According to LAK on r2SCAN geometries, an O atom (bonded to 1 In, 1 Ga and 1 Zn; 3.56 Å from the defect) at an O vacancy holding two H (charge 0; as two H on metals; the missing O was bonded to 2 In, 1 Ga and 1 Zn; nearest metals In at 2.0 Å, Ga at 2.3 Å, In at 2.5 Å, Zn at 2.5 Å and Zn at 3.4 Å) in InGaZnO4 (amorphous, low density, 4.75 g/cm³) (remark: such values missed their lab check; a learned potential made the glass) has a quadrupole coupling C_Q of ¹⁷O of 4.77 MHz.